Simulation summary

Compound; Space group; Functional; Result
IrPdRh2; R-3m; DFT-r2SCAN; "average Bader volume of Rh 13.8 Å³; average Bader volume of Ir 14.5 Å³; average Bader volume of Pd 14.4 Å³"
Cs2KLuF6; I4/m; DFT-r2SCAN; "average Bader volume of Cs 36.0 Å³; average Bader volume of K 18.2 Å³; average Bader volume of Lu 11.6 Å³; average Bader volume of F 17.2 Å³"
Rb2Mg(CO3)2; R-3m; DFT-r2SCAN; "average Bader volume of Rb 22.0 Å³; average Bader volume of Mg 4.8 Å³; average Bader volume of C 3.3 Å³; average Bader volume of O 14.8 Å³"
Ag7Ga2Zn3; Fmmm; DFT-r2SCAN; "average Bader volume of Ag 17.5 Å³; average Bader volume of Zn 13.8 Å³; average Bader volume of Ga 15.8 Å³"
AgNa2O4Pt; P2/m; DFT-r2SCAN; "average Bader volume of Na 8.0 Å³; average Bader volume of Ag 17.0 Å³; average Bader volume of Pt 12.9 Å³; average Bader volume of O 12.8 Å³"
Pb(SH)Br; C2/m; r2SCAN+rVV10; "average Bader volume of Pb 25.1 Å³; average Bader volume of H 5.5 Å³; average Bader volume of S 27.9 Å³; average Bader volume of Br 34.9 Å³"
Cu3K3P2; R-3m; DFT-r2SCAN; "average Bader volume of K 21.3 Å³; average Bader volume of Cu 19.2 Å³; average Bader volume of P 31.8 Å³"
Bi3ReO8; I213; DFT-r2SCAN; "average Bader volume of Bi 19.9 Å³; average Bader volume of Re 11.0 Å³; average Bader volume of O 15.4 Å³"
La2YFeSn; P4/mmm; DFT-r2SCAN; "average Bader volume of La 25.2 Å³; average Bader volume of Y 18.9 Å³; average Bader volume of Fe 19.9 Å³; average Bader volume of Sn 48.6 Å³"
Ge3Sc10Te3; P-62m; DFT-r2SCAN; "average Bader volume of Sc 14.0 Å³; average Bader volume of Ge 32.6 Å³; average Bader volume of Te 34.5 Å³"
Cu2Mg3PdY3; P-62m; DFT-r2SCAN; "average Bader volume of Y 18.2 Å³; average Bader volume of Mg 8.7 Å³; average Bader volume of Pd 42.9 Å³; average Bader volume of Cu 35.1 Å³"
RbAlTiO4; Pna21; DFT-r2SCAN; "average Bader volume of Rb 27.9 Å³; average Bader volume of Al 3.6 Å³; average Bader volume of Ti 8.4 Å³; average Bader volume of O 19.4 Å³"
Au2Mg3; I4/mmm; DFT-r2SCAN; "average Bader volume of Mg 6.5 Å³; average Bader volume of Au 35.7 Å³"
Au8Ge2In3; C2/m; DFT-r2SCAN; "average Bader volume of Au 22.5 Å³; average Bader volume of In 18.4 Å³; average Bader volume of Ge 16.0 Å³"
C14H16CdCl4N2; P21/c; r2SCAN+rVV10; "average Bader volume of N 13.2 Å³; average Bader volume of H 5.1 Å³; average Bader volume of Cd 15.5 Å³; average Bader volume of C 11.3 Å³; average Bader volume of Cl 30.8 Å³"
AgInSeTe; Cc; r2SCAN+rVV10; "average Bader volume of Ag 24.7 Å³; average Bader volume of In 22.9 Å³; average Bader volume of Te 40.9 Å³; average Bader volume of Se 33.1 Å³"
Tb5Tl3; I4/mcm; DFT-r2SCAN; "average Bader volume of Tb 22.6 Å³; average Bader volume of Tl 39.5 Å³"
Al3NiSi2Y3; P-62m; DFT-r2SCAN; "average Bader volume of Y 15.4 Å³; average Bader volume of Ni 23.6 Å³; average Bader volume of Al 13.6 Å³; average Bader volume of Si 29.2 Å³"
Ge4Ir3Ni; Pm; DFT-r2SCAN; "average Bader volume of Ni 12.2 Å³; average Bader volume of Ir 18.5 Å³; average Bader volume of Ge 13.3 Å³"
Sc2CoAs2; P63/mmc; DFT-r2SCAN; "average Bader volume of Sc 10.9 Å³; average Bader volume of Co 14.1 Å³; average Bader volume of As 25.8 Å³"
Zr5Zn4In; P4/mmm; DFT-r2SCAN; "average Bader volume of Zr 17.3 Å³; average Bader volume of Zn 19.7 Å³; average Bader volume of In 25.7 Å³"
C8H6Cl4CuN4; P21/c; r2SCAN+rVV10; "average Bader volume of Cu 10.6 Å³; average Bader volume of C 9.1 Å³; average Bader volume of N 13.8 Å³; average Bader volume of H 5.2 Å³; average Bader volume of Cl 28.1 Å³"
Hf2RhTi; P4/mmm; DFT-r2SCAN; "average Bader volume of Hf 17.9 Å³; average Bader volume of Ti 15.0 Å³; average Bader volume of Rh 23.0 Å³"
OSi3Ti5; P6_3/mcm; DFT-r2SCAN; "average Bader volume of Ti 10.0 Å³; average Bader volume of Si 20.5 Å³; average Bader volume of O 10.0 Å³"
IrLa2O2P2Pd; P-4m2; DFT-r2SCAN; "average Bader volume of La 19.4 Å³; average Bader volume of Ir 20.2 Å³; average Bader volume of Pd 16.9 Å³; average Bader volume of P 19.7 Å³; average Bader volume of O 13.5 Å³"
MgPt6Sn; P4/mmm; DFT-r2SCAN; "average Bader volume of Mg 4.9 Å³; average Bader volume of Pt 17.9 Å³; average Bader volume of Sn 13.4 Å³"
Ga2MgPd4Y; P4/mmm; DFT-r2SCAN; "average Bader volume of Y 13.3 Å³; average Bader volume of Mg 5.3 Å³; average Bader volume of Pd 20.5 Å³; average Bader volume of Ga 15.2 Å³"
PbC4NH5S2; P-1; DFT-r2SCAN; "average Bader volume of N 13.7 Å³; average Bader volume of H 5.7 Å³; average Bader volume of Pb 30.6 Å³; average Bader volume of C 9.5 Å³; average Bader volume of S 28.9 Å³"
Pd14RhZn; Amm2; DFT-r2SCAN; "average Bader volume of Rh 15.2 Å³; average Bader volume of Pd 15.1 Å³; average Bader volume of Zn 11.0 Å³"
LaO12Ti4Y3; Pm; r2SCAN+U; "average Bader volume of La 17.1 Å³; average Bader volume of Y 12.3 Å³; average Bader volume of Ti 7.8 Å³; average Bader volume of O 12.7 Å³"
K2N3; Fdd2; r2SCAN+rVV10; "average Bader volume of K 52.4 Å³; average Bader volume of N 18.9 Å³"
B3Ba5CNO9; C222_1; DFT-r2SCAN; "average Bader volume of Ba 24.3 Å³; average Bader volume of B 1.7 Å³; average Bader volume of C 15.5 Å³; average Bader volume of O 16.5 Å³; average Bader volume of N 18.6 Å³"